Computed values

Task: estimate the HSE12s result for a (11-20)-oriented surface of Co1 Ni1 Si3 Ta1 (R3m, #160) (5.8 Å slab).
Answer: WF 4.5 eV

Task: estimate the SevenNet-0 (machine-learned potential) result for Al5P2AsSb2 (Imm2).
Answer: compression modulus 65 GPa